Calculated properties

PBEsol gives the neutral vanadium vacancy (site 1 of 2) in HfN₆Nb₃V₂ [No. 156] (48-site supercell) a DOS within ~0.4 eV of E_F of 0.382 states/eV per atom.
PBEsol gives Co₄Ge₄ScSn₂ [No. 121] a DOS within ~0.4 eV of E_F of 0.543 states/eV per atom.
PBEsol predicts that Pb at the In position in InPt₇ [No. 225] (1/4 substitution) has a DOS within ~0.4 eV of E_F of 1.016 states/eV per atom.
LDA gives a neutral O interstitial defect in AgIrRu₆ [No. 123] (32-site supercell) a DOS within ~0.4 eV of E_F of 1.106 states/eV per atom.
HSE06 gives Al at the Ge position in Co₂Ge [No. 129] (1/8 substitution) a DOS within ~0.4 eV of E_F of 0.269 states/eV per atom, a spin polarization around the Fermi energy of 18.30 %, a total spin moment per cell of 28.06 μB and a largest local spin magnetic moment μ_spin of 2.065 μB.
LDA predicts that Bi₂CdCu₂Sn [No. 115] (remark: doubtful) has a DOS within ~0.4 eV of E_F of 0.357 states/eV per atom.
LDA predicts that CuF₆Sb [No. 163] has a DOS within ~0.4 eV of E_F of 0.604 states/eV per atom.
PBEsol gives the neutral Al vacancy (6-fold site) in Al₃Rh₂ [No. 164] (30-site supercell) a DOS within ~0.4 eV of E_F of 0.505 states/eV per atom.
LDA gives Sn at the Sb position in Ca₆PdSb₂ [No. 189] (25% Sn doping) a DOS within ~0.4 eV of E_F of 0.660 states/eV per atom.
HSE12 gives CaNbBi2O8 [Cmmm] a DOS within ~0.4 eV of E_F of 0.119 states/eV per atom.
HISS gives Ta4CN3 [P-6m2] a DOS within ~0.4 eV of E_F of 0.280 states/eV per atom.
BLYP predicts that AlZn₃ [No. 123] has a DOS within ~0.4 eV of E_F of 0.314 states/eV per atom.
optB88-vdW predicts that Pd at the Ir position in Ir₂RuSi₂ [No. 164] (1/12 substitution) has a DOS within ~0.4 eV of E_F of 0.519 states/eV per atom.
LDA predicts that the neutral Rh vacancy in MgRh₄Sr [No. 216] (24-site supercell) has a DOS within ~0.4 eV of E_F of 1.099 states/eV per atom.
LDA+SOC gives HfO₄V [No. 13] a DOS within ~0.4 eV of E_F of 0.368 states/eV per atom, a largest local spin magnetic moment μ_spin of 0.927 μB and a magnitude of the largest atomic orbital magnetic moment of 0.021 μB.
HSE06 gives Ag substituting for Pd (site 1 of 4) in Hf2Pd9Sn [P4/mmm] (1 in 18) a DOS within ~0.4 eV of E_F of 0.212 states/eV per atom.
r2SCAN+rVV10+SOC gives a neutral Se-on-S antisite (next to 3 Ta) in Hf₂S₂Se₄Ta [No. 156] (36-site supercell) a DOS within ~0.4 eV of E_F of 0.266 states/eV per atom.
r2SCAN+SOC gives Chevrel-phase Mo₆S₈Y a DOS within ~0.4 eV of E_F of 0.358 states/eV per atom.
HSEsol gives Os substituting for Fe (10-fold site) in Fe6B2Si [Immm] (1 in 24) a DOS within ~0.4 eV of E_F of 0.332 states/eV per atom, a spin polarization around the Fermi energy of -26.19 %, a total spin moment per cell of 61.74 μB and a largest local spin magnetic moment μ_spin of 2.964 μB.
PBEsol gives the neutral Pt vacancy in BaIn₂PtRh [No. 129] (30-site supercell) a DOS within ~0.4 eV of E_F of 0.509 states/eV per atom.
r²SCAN gives S at the As position (site 2 of 2) in As₂Nb₃P₂Ta [No. 5] (1/8 substitution) a DOS within ~0.4 eV of E_F of 0.258 states/eV per atom.
SOGGA gives a neutral Ag-on-Cu antisite (12-fold site) in Ag₂Cu [No. 164] (36-site supercell) a DOS within ~0.4 eV of E_F of 0.283 states/eV per atom.
PBEsol gives Na at the Fe position in L12 Fe₃Pt [No. 221] (1/24 substitution) a DOS within ~0.4 eV of E_F of 1.214 states/eV per atom, a spin polarization around the Fermi energy of -25.77 %, a total spin moment per cell of 62.07 μB and a largest local spin magnetic moment μ_spin of 2.720 μB.
PBEsol gives Cr₂Pd₉Sb [No. 123] a DOS within ~0.4 eV of E_F of 0.968 states/eV per atom, a spin polarization around the Fermi energy of 48.58 % and a largest local spin magnetic moment μ_spin of 2.917 μB.
r²SCAN gives NTiZr [No. 12] a DOS within ~0.4 eV of E_F of 0.675 states/eV per atom.
vdW-DF2 gives Al at the Ta position in hexagonal B₂Ta (5.56% Al doping) a DOS within ~0.4 eV of E_F of 0.358 states/eV per atom.
r²SCAN predicts that MgScIr4Ga2 [P4/mmm] has a DOS within ~0.4 eV of E_F of 0.178 states/eV per atom.
PBEsol gives RuRhAl12 [Amm2] a DOS within ~0.4 eV of E_F of 0.321 states/eV per atom.
HISS predicts that P at the C position (next to 4 Sn) in CGe₃Si₂Sn₂ [No. 35] (25% P doping) has a DOS within ~0.4 eV of E_F of 0.087 states/eV per atom.
r²SCAN gives Li substituting for Ti in C54 TiSi2 [Fddd] (25% Li) a DOS within ~0.4 eV of E_F of 0.352 states/eV per atom.
r²SCAN gives LiIrGa2 [Fm-3m] a DOS within ~0.4 eV of E_F of 0.389 states/eV per atom.
r²SCAN gives Mg₅Y₃ [No. 65] a DOS within ~0.4 eV of E_F of 0.764 states/eV per atom.